DFT results

Compound	Space group	Case	Theory	Remark	Result
V₂B₃	Cmcm	single-crystalline, (110) top surface, in-plane current with I ⟂ [001], specularity parameter p = 0 at all surfaces	r2SCAN + a Boltzmann size-effect model	not checked against measurements; its bulk resistivity comes from a calculation that missed its lab check	line resistivity at 295 K (5 nm CD, aspect ratio 1) 42.5 uOhm cm; line resistivity at 295 K (10 nm CD, aspect ratio 1) 29.4 uOhm cm; line resistivity at 295 K (20 nm CD, aspect ratio 1) 22.8 uOhm cm
gas-phase electron-impact dissociative ionization PH(OH) + e⁻ → OH⁺ + PH + 2e⁻	-	-	CCSD(T)//ωB97X-D3(BJ)	not checked against measurements	thermochemical onset at 0 K 16.66 eV
SiCl4 adsorbed on amorphous Si3N4 with 4.3 NH2 and 4.3 NH per nm²	-	coverage 0.86 per nm², intact	r2SCAN+rVV10	not checked against measurements; one small patch, and a learned potential made the glass; the surface is metastable, as it has a lower form; a bond of the surface opens	energy of adsorption, negative when adsorption is favorable -0.96 eV
MgIr₃Si₇	R-3c	DFT-r2SCAN optimised crystal structure	HSE06 + Boltzmann transport with a constant mean free path	the same calculation in r2SCAN missed its lab check	apparent carrier conc. n_Hall at 295 K (from magnitude of avg. RH) 0.845 ×10²² cm⁻³; μH(295 K) per nm of mean free path 2.73 cm²/Vs
aluminum nitride	-	P-for-N substitution (P(N)), 1 × 10²⁰ cm⁻³ defects in the +1 charge state, 1 unpaired electron each, excluding scattering by free carriers	r2SCAN + T-matrix and Boltzmann transport	this method missed its lab check on dopants that give free carriers; the defect's scattering is probably a little low; leaves out scattering by the defect's spin or reorientation	avg. phonon-defect relaxation rate 1/τ_def (f = 2 THz) 6.8 ns⁻¹; avg. phonon-defect relaxation rate 1/τ_def (f = 3 THz) 57 ns⁻¹; avg. phonon-defect relaxation rate 1/τ_def (f = 4 THz) 380 ns⁻¹; avg. phonon-defect relaxation rate 1/τ_def (f = 6 THz) 250 ns⁻¹; avg. phonon-defect relaxation rate 1/τ_def (f = 8 THz) 160 ns⁻¹; avg. phonon-defect relaxation rate 1/τ_def (f = 12 THz) 140 ns⁻¹
RuCp2 adsorbed on fluorinated α-Al2O3(0001), with 15.3 bridging F per nm²	-	coverage 0.73 × 10¹⁴ cm⁻², molecular state	r2SCAN+rVV10	not checked against measurements	energy of adsorption, negative when adsorption is favorable -0.42 eV
non-crystalline HfO₂ with 6.7 surface OH groups per square nanometer	-	reaction Hf(NMe2)4 → HfC8H24N4(H)* (in which the surface's O-H bond parts, with what it took from the surface in brackets; Hf(NMe2)4 = tetrakis(dimethylamido)hafnium), lateral cell area: 1.19 nm²	ωB97M-V//r2SCAN+rVV10	r2SCAN+rVV10 missed its lab check on barriers; from a constrained structure, not a true saddle; one patch of a glass that a learned potential made	saddle-point energy relative to the isolated reactants -2.64 eV
SiH₄ on a tetragonal MoSi₂(110) surface terminated by both Mo and Si atoms	-	-	rev-vdW-DF2	this method missed its lab check	Ead (negative = bound) -1.29 eV
bare Pt(111) surface	-	full inhibitor layer of acetic acid (bound by AcOH → C2H3O2* + ½ H2), supercell area 1.67 nm², surface density 7.2 molecules per nm²	r2SCAN+rVV10	-	average oxygen–platinum distance for the bonds that attach the adsorbate to the surface 2.10 Å; mean net Bader charge of the largest adsorbed fragment per molecule -0.46 e; dipole moment change per cell with respect to the uninhibited surface (positive end outward = positive) 2.46 e Å
Ge-doped tetragonal Hf₀.₅Zr₀.₅O₂ (P42/nmc) with 6.25% of the cation sites substituted	-	in-plane cell vectors of the polar phase's (111) plane scaled by +2% biaxial strain, own orientation of lowest energy, one special quasi-random Hf₁₅Zr₁₅Ge₂O₆₄ cell	r2SCAN+rVV10	the tetragonal cell is distorted, and is tetragonal only on average	cell volume normalised by the number of cation sites 33.82 Å^3; (σxx + σyy)/2 with z along the plane normal, tensile positive 2.5 GPa
dissociative electron attachment to gas-phase AsFBr₂ yielding Br⁻ and AsFBr	-	-	r2SCAN-D4//ωB97X-D3(BJ)	not checked against measurements	thermochemical onset at 0 K -0.56 eV
ZrO₂(-111) (monoclinic, hydroxylated, bridging OH at 4.5 nm⁻²)	-	surface O atom (bonded to H and Zr, and to Si of the adsorbate; donating an H bond to I; 0.7 Å above the adsorbate-free surface's top heavy atom) beside reacted SiH2I2 (split into SiH2 (on O and Zr), I (on Zr) and I (with no bond to the surface)), at a coverage of 0.75/nm²	HSE06 ΔSCF on r2SCAN+rVV10 geometries	its lab check passed, but had no case like this; other products may be lower	O 1s BE (vs. E_vac of the adsorbate-free surface, one-point calibration to experiment) 537.00 eV; ΔBE(O 1s) vs. the substrate peak 2.37 eV
gas-phase electron–TaCl₃I collision process yielding the TaCl₂I⁺ fragment ion, a neutral Cl atom and 2 free electrons	-	-	CCSD(T)//ωB97X-D3(BJ)	not checked against measurements	thermochemical onset at 0 K 11.67 eV
an extra Li atom in amorphous Nb2O5	-	charge +1, mean over cells	r²SCAN	not checked against measurements; a learned potential made the glass	energy barrier to migrate 10 Å from the most stable site 0.84 eV
decomposition of the NH adsorbate to H and N adatoms on molybdenum (111)	-	-	r2SCAN+rVV10//rev-vdW-DF2	the same calculation in rev-vdW-DF2 missed its lab check	intrinsic activation energy of the surface step, from the adsorbed reactant 0.80 eV
non-crystalline Ta₂O₅ with 4.7 surface OH groups per square nanometer	-	butylphosphonic acid adsorbed, lateral cell area: 1.27 nm²	transition-state theory on HSE06-D3(BJ)//r2SCAN+rVV10	not checked against measurements; one patch of a glass that a learned potential made; the slab has a lower form	activation energy of non-dissociative desorption at 250 °C (Arrhenius) 2.21 eV; lg(k_des/s⁻¹), molecular desorption, T = 150 °C -5.3; lg(k_des/s⁻¹), molecular desorption, T = 250 °C -0.3; lg(k_des/s⁻¹), molecular desorption, T = 350 °C 3.1; lg(k_des/s⁻¹), molecular desorption, T = 450 °C 5.6